Simulation summary

[r²SCAN+rVV10] tetragonal RbMgP (rubidium magnesium phosphide) (#129): 298 K rms displacement ⟨u_c²⟩^(1/2) of rubidium atoms = 0.127 Å, rms vibrational amplitude of rubidium in a direction perpendicular to c at 298 K = 0.135 Å, 298 K rms displacement ⟨u_c²⟩^(1/2) of magnesium atoms = 0.113 Å, rms vibrational amplitude of magnesium in a direction perpendicular to c at 298 K = 0.095 Å, 298 K rms displacement ⟨u_c²⟩^(1/2) of phosphorus atoms = 0.107 Å, rms vibrational amplitude of phosphorus in a direction perpendicular to c at 298 K = 0.092 Å
[DFT (r2SCAN)] rhombohedral CsNaGa2H8 (cesium sodium gallium hydride) (#148): 298 K rms displacement ⟨u_c²⟩^(1/2) of hydrogen atoms = 0.275 Å, rms vibrational amplitude of hydrogen in a direction perpendicular to c at 298 K = 0.266 Å
[DFT (r2SCAN)] rhombohedral yttrium orthoaluminate (#167): 298 K rms displacement ⟨u_c²⟩^(1/2) of yttrium atoms = 0.091 Å, rms vibrational amplitude of yttrium in a direction perpendicular to c at 298 K = 0.067 Å, 298 K rms displacement ⟨u_c²⟩^(1/2) of aluminum atoms = 0.055 Å, rms vibrational amplitude of aluminum in a direction perpendicular to c at 298 K = 0.055 Å, 298 K rms displacement ⟨u_c²⟩^(1/2) of oxygen atoms = 0.089 Å, rms vibrational amplitude of oxygen in a direction perpendicular to c at 298 K = 0.076 Å
[r²SCAN+rVV10] Ba2Mg2P3 (C2/m): square root of the a-axis mean-square displacement of Ba at 298 K = 0.096 Å, rms displacement of Ba along the b axis at 298 K = 0.099 Å, 298 K rms displacement ⟨u_c²⟩^(1/2) of barium atoms = 0.091 Å, square root of the a-axis mean-square displacement of Mg at 298 K = 0.097 Å, rms displacement of Mg along the b axis at 298 K = 0.095 Å, 298 K rms displacement ⟨u_c²⟩^(1/2) of magnesium atoms = 0.104 Å
[r²SCAN+U] Sr6BiFe(BO3)6 (R-3): 298 K rms displacement ⟨u_c²⟩^(1/2) of strontium atoms = 0.086 Å, rms vibrational amplitude of strontium in a direction perpendicular to c at 298 K = 0.090 Å, 298 K rms displacement ⟨u_c²⟩^(1/2) of bismuth atoms = 0.073 Å, rms vibrational amplitude of bismuth in a direction perpendicular to c at 298 K = 0.081 Å, 298 K rms displacement ⟨u_c²⟩^(1/2) of iron atoms = 0.068 Å, rms vibrational amplitude of iron in a direction perpendicular to c at 298 K = 0.074 Å
[DFT (r2SCAN)] arsenopyrite-type RuSbTe: square root of the a-axis mean-square displacement of Ru at 298 K = 0.057 Å, rms displacement of Ru along the b axis at 298 K = 0.056 Å, 298 K rms displacement ⟨u_c²⟩^(1/2) of ruthenium atoms = 0.056 Å, square root of the a-axis mean-square displacement of Sb at 298 K = 0.066 Å, rms displacement of Sb along the b axis at 298 K = 0.064 Å, 298 K rms displacement ⟨u_c²⟩^(1/2) of antimony atoms = 0.067 Å
[DFT (r2SCAN)] trigonal GeO6TeZn (#149): 298 K rms displacement ⟨u_c²⟩^(1/2) of oxygen atoms = 0.075 Å, rms vibrational amplitude of oxygen in a direction perpendicular to c at 298 K = 0.071 Å
[DFT (r2SCAN)] LiCl·H2O (Cmcm): square root of the a-axis mean-square displacement of H at 298 K = 0.169 Å, rms displacement of H along the b axis at 298 K = 0.211 Å, 298 K rms displacement ⟨u_c²⟩^(1/2) of hydrogen atoms = 0.194 Å, square root of the a-axis mean-square displacement of Cl at 298 K = 0.128 Å, rms displacement of Cl along the b axis at 298 K = 0.144 Å, 298 K rms displacement ⟨u_c²⟩^(1/2) of chlorine atoms = 0.131 Å